{"compound": "hexagonal elemental ruthenium", "space_group": "P63/mmc", "system": "Pd solute atom at an Ru lattice site near the I2 SF on (0001)", "method": "RPBE on r2SCAN geometries", "remark": "not checked against measurements; the reference site may not be converged", "E_seg at the site nearest the fault plane, negative for binding [eV]": -0.375}
{"compound": "Cu", "space_group": "Fm-3m", "system": "Li on Cu's site at the coherent twin boundary on (111)", "method": "RPBE on r2SCAN geometries", "remark": "not checked against measurements", "E_seg at the site nearest the fault plane, negative for binding [eV]": -0.012}
{"compound": "substitutional Sn at the Ta site 3.3 Å below the Si-terminated TaSi2(10-12) surface", "method": "RPBE on rescaled rev-vdW-DF2 geometries", "remark": "the same calculation in rev-vdW-DF2 missed its lab check on pure metals; metastable, as a structure with a displaced host atom lies lower; reference state: metastable, as a structure with a displaced host atom lies lower", "impurity segregation energy, E(this site) − E(same site type 4.2 Å deep) [eV]": -0.55}
{"compound": "hexagonal carborundum", "space_group": "P63mc", "system": "substitutional P on the C site at the (3,1) single Shockley stacking fault on the (0001) plane, 4H polytype, Zhdanov stacking sequence running towards the silicon face, in the +1 charge state", "method": "HSE06 on r2SCAN geometries (VASP)", "remark": "not checked against measurements; uncertain by about 0.005 eV from the potential step across the fault", "energy change on moving the guest from a bulk cubic site on its lower-energy side of the polar fault to the site nearest the fault plane (negative if bound) [eV]": 0.102, "energy change on moving the guest from a bulk cubic site on its lower-energy side of the polar fault to the lowest-energy site near the fault (negative if bound) [eV]": 0.010}
{"compound": "Si", "space_group": "Fd-3m", "system": "interstitial Fe at the extrinsic stacking fault on (111), charge 0", "method": "HSE06 on r2SCAN geometries (VASP)", "remark": "not checked against measurements", "ΔE_seg (most stable site in or adjacent to the fault, < 0 if bound) [eV]": 0.110}